Simulation summary

DFT (PBEsol) run on molybdenum diboride, (11-20) slab, around 11 Å in thickness finished: electronic density of states near the Fermi level (within about 0.2 eV) = 0.503 states/eV per atom
DFT (PBE) run on ZrAl [P4/mmm] finished: atomic volume = 19.3 A^3/atom
DFT (PBEsol) run on Tl3Br2I [P-6m2], (11-20) surface, 9.1 Å film finished: conduction band minimum below the vacuum level = 2.89 eV
r2SCAN+rVV10 run on GeSSe₅Sn₂, In dopant on a Sn site (next to 2 S and 4 Se) in a sheet, 16.7% In substitution finished: largest local spin magnetic moment μ_spin = 0.149 μB
DFT (PBEsol) run on germanium-I (111), hydrogen-terminated film, 16.4 Å thick finished: E_vac − E_VBM = 4.35 eV
DFT (PBEsol) run on WC-type molybdenum monocarbide, Mn dopant on a Mo site, substitution level 1/18 finished: substitution energy E_sub = 0.91 eV
BLYP run on LiNaNb₄O₁₀ [C2/m] (remark: doubtful: it includes the strain energy of another functional's geometry) finished: E_f = -2.65 eV/atom
MACE-MPA-0 (machine-learned potential) run on Ag₂Al₃NaO₆ [C2/m] finished: E_f = -2.16 eV/atom
DFT (r2SCAN) run on CsCl-type HgMn [Pm-3m], neutral Mn vacancy, 32-site supercell, μ_Mn at the Mn-rich limit (remark: doubtful: it includes the strain energy of another functional's geometry) finished: formation energy = 0.08 eV
DFT (PBEsol) run on BiMg₂N₄Sb [I-4m2] finished: electronic density of states near the Fermi level (within about 0.4 eV) = 0.182 states/eV per atom
DFT-LDA run on fcc nickel (111), 5.9 Å thick film finished: surface energy σ = 2.52 J/m2 [observed: Ni (Fm-3m): mean surface energy 1.86 J/m² (in ultra high vacuum or helium)]
DFT (PBEsol) run on InAlPAs [P3m1], neutral P vacancy, 36-atom cell (remark: doubtful) finished: net μ_spin per cell = 0.250 μB, largest local spin magnetic moment μ_spin = 0.014 μB
hybrid DFT (HSE06) run on hexagonal diamond Si [P63/mmc], (0001) surface, 9.5 Å film, hydrogen-capped finished: E_vac − E_VBM = 5.01 eV
DFT (r2SCAN) run on Al₂N₄ScY [I-4m2] (remark: doubtful: it includes the strain energy of another functional's geometry) finished: E_f = -1.54 eV/atom
DFT (r2SCAN) run on Na4Li2MnCl8 [I4/mmm], neutral Na vacancy, 30-atom cell, from the pure elements (remark: doubtful: it includes the strain energy of another functional's geometry) finished: formation energy = 3.99 eV
SevenNet-l3i5 (machine-learned potential) run on PtNiGeSi [Pmn21] finished: E_f = -0.52 eV/atom